Simulation summary

1. SnNbS4 (C2/m): r2SCAN+D3(BJ) a 13.11 Å, unit-cell parameter b 3.533 Å, c 6.435 Å, ρ 4.328 g cm⁻³, average nearest-neighbor distance 2.492 Å, lattice parameter β (conventional cell) 118.9 degrees
2. AlB2-type chromium diboride (P6/mmm), phosphorus substituting for boron (P(B)), 6.25% P: r2SCAN a 3.027 Å, c 3.117 Å, average distance from the dopant site to its 3 nearest neighbors 1.863 Å, ΔV/V (per-atom volumes) 5.172 %
3. InPtMg (I4mm): r2SCAN a 3.483 Å, c 8.851 Å, ρ 10.34 g cm⁻³, average nearest-neighbor distance 2.795 Å, closest atom–atom distance 2.793 Å
4. Nb5B2P (I4/mcm), selenium substituting for phosphorus (Se(P)), 12.5% Se: r2SCAN a 6.211 Å, c 11.54 Å, average distance from the dopant site to its 10 nearest neighbors 2.717 Å, ΔV/V (per-atom volumes) 0.331 %
5. ZrVAg (P4/nmm), Nb substituting for V, 1 in 8: r2SCAN a 3.123 Å, c 11.11 Å, average distance from the dopant site to its 4 nearest neighbors 2.626 Å, ΔV/V (per-atom volumes) 1.305 %
6. rock-salt zirconium carbide (Fm-3m), sulfur substituting for carbon (S(C)), 1 in 16: r2SCAN a 4.747 Å, average distance from the dopant site to its 6 nearest neighbors 2.499 Å, ΔV/V (per-atom volumes) 2.265 %
7. GeSi11 (P31m): r2SCAN a 6.658 Å, c 6.359 Å
8. LuVO4 (lutetium orthovanadate) (C2/c), lanthanum substituting for lutetium (La(Lu)), 1 in 4: r2SCAN a 7.132 Å, unit-cell parameter b 11.23 Å, c 5.044 Å, average distance from the dopant site to its 8 nearest neighbors 2.460 Å, ΔV/V (per-atom volumes) 4.335 %
9. In2Te (C2/m): PBEsol a 12.94 Å, unit-cell parameter b 4.348 Å, c 6.279 Å, ρ 6.717 g cm⁻³, average nearest-neighbor distance 3.044 Å, lattice parameter β (conventional cell) 90.86 degrees; vs measured: In2Te (phase not stated): density 6.47 g/cm³
10. SnZrS2Se2 (Cm), bismuth substituting for tin (Bi(Sn)) (5-fold site), 1 in 4: r2SCAN a 13.55 Å, unit-cell parameter b 7.495 Å, c 7.562 Å, average distance from the dopant site to its 5 nearest neighbors 2.797 Å, ΔV/V (per-atom volumes) 2.198 %
11. AlIn3N4 (Pmn2_1): r2SCAN a 3.418 Å, unit-cell parameter b 12.08 Å, c 5.479 Å
12. K2PbSSe (P21/m): HSE06 a 9.120 Å, unit-cell parameter b 4.366 Å, c 9.584 Å, ρ 3.555 g cm⁻³, average nearest-neighbor distance 2.853 Å, lattice parameter β (conventional cell) 104.0 degrees
13. AlCu4 (P2_13), lead substituting for aluminum (Pb(Al)), 1 in 8: r2SCAN a 6.302 Å, average distance from the dopant site to its 12 nearest neighbors 2.679 Å, ΔV/V (per-atom volumes) 2.701 %
14. KSb2Se4 (P-1), bromine substituting for selenium (Br(Se)) (site 1 of 4), 1 in 16: PBEsol a 6.294 Å, unit-cell parameter b 7.062 Å, c 9.443 Å, average distance from the dopant site to its 2 nearest neighbors 3.050 Å, ΔV/V (per-atom volumes) 0.763 %
15. spinel GeCu2O4 (I4_1/amd), selenium substituting for oxygen (Se(O)), 1 in 16: r2SCAN a 5.603 Å, c 10.62 Å, average distance from the dopant site to its 3 nearest neighbors 2.295 Å, ΔV/V (per-atom volumes) 9.758 %
16. Pb2Pd3Te2 (Pmmn), platinum substituting for palladium (Pt(Pd)) (9-fold site), 1 in 12: r2SCAN a 6.007 Å, unit-cell parameter b 8.650 Å, c 6.623 Å, average distance from the dopant site to its 9 nearest neighbors 2.868 Å, ΔV/V (per-atom volumes) 0.425 %
17. Ge8S3Se5 (P1): r2SCAN+rVV10 a 4.507 Å, unit-cell parameter b 7.459 Å, c 11.43 Å
18. Au2BrI (P42cm): r2SCAN+D3(BJ) a 4.242 Å, c 13.29 Å, ρ 8.345 g cm⁻³, average nearest-neighbor distance 2.524 Å, average spacing between adjacent layers 6.644 Å
19. Heusler InCu2Ce: PBEsol a 6.634 Å; vs measured: a = 6.785 Å (MnCu2Al type)
20. In9Au4Pd11 (Cmmm): r2SCAN a 14.16 Å, unit-cell parameter b 18.59 Å, c 3.179 Å
21. Zn2BaSi2O7 (Cmcm): HSE06 a 12.96 Å, unit-cell parameter b 7.911 Å, c 6.620 Å
22. Cd3MgS3Te (Cm), bismuth substituting for tellurium (Bi(Te)) (next to 3 Cd and 1 Mg), 1 in 4: r2SCAN a 28.12 Å, unit-cell parameter b 4.173 Å, c 7.390 Å, average distance from the dopant site to its 4 nearest neighbors 2.815 Å, ΔV/V (per-atom volumes) 0.018 %
23. Tl2PdHg2Cl8 (C2/m), Ca substituting for Tl, 1 in 4: PBEsol a 10.96 Å, unit-cell parameter b 6.663 Å, c 9.805 Å, average distance from the dopant site to its 10 nearest neighbors 3.195 Å, ΔV/V (per-atom volumes) -0.117 %
24. PdCoSi (P4/nmm): r2SCAN a 3.546 Å, c 5.979 Å